Simulation summary

rVV10 run on VNb₃S₈ in #44 finished: electronic DOS in a window of about ±0.4 eV centered on the Fermi energy = 0.600 states/eV per atom, spin polarisation near the Fermi level = -12.22 %, largest single-site spin moment (m_max) = 1.010 Bohr magnetons, formation energy referenced to the P63/mmc phases of NbS₂ and VS₂ = 8.009 meV/atom
PBEsol run on ordered Mg₀.₅Cd₀.₅Se in #115 finished: average electron effective mass = 0.13 m0
optPBE-vdW run on karrooite (MgTi2O5) in Cmcm finished: calculated widest DOS gap near the Fermi level EF = 2.846 eV, calculated HOMO-LUMO energy gap ΔEHL = 2.846 eV [lab value: band gap = 3.6 eV (298 K)]
PBEsol run on CuNiYLa in #216 finished: K0 = 76 GPa